Computed values

When Cu$_{3}$AgSO in R3m, #160 is calculated with hybrid DFT (HSE06) (remark: doubtful: it includes the strain energy of another functional's geometry), the enthalpy of mixing ΔH$_{mix}$ from the P$\bar{4}$3m end members Ag$_{4}$SO and Cu$_{4}$SO is -2.588 meV/atom.